Simulation summary

compound  space group  system  method  result
Pd (palladium)  -  at a pressure of 5 GPa  DFT (r2SCAN)  density of states within about 0.2 eV of the Fermi level 1.973 states/eV per atom; mean Fermi velocity 3.056 10⁵ m/s
Fe1 H1 Se2  Cmcm  -  WC  density of states within about 0.2 eV of the Fermi level 0.774 states/eV per atom; spin polarisation near the Fermi level -52.92 %; largest spin moment on one atom 0.896 μB
Ge1 Pb1 S2 Se2  -  sheet  DFT (LDA)  density of states within about 0.2 eV of the Fermi level 0.238 states/eV per atom
Co1 Lu1 Se1 Te1  P3m1  at the lattice parameters of ScCoTeSe  DFT-PBEsol  density of states within about 0.2 eV of the Fermi level 0.754 states/eV per atom; mean Fermi velocity 3.267 10⁵ m/s